| Crystal | Functional | Electron barrier from the first layer into the second [eV] | Hole barrier from the first layer into the second [eV] | Theoretical first layer's gap [eV] | Theoretical second layer's gap [eV] |
|---|---|---|---|---|---|
| InₓGa₁₋ₓP (x = 0.3125)/In₀.₀₆₂₅Al₀.₉₃₇₅As₀.₁₂₅P₀.₈₇₅ on GaAs(001) | HSE06 with spin–orbit coupling | -0.440 | 0.398 | 1.960 | 1.918 |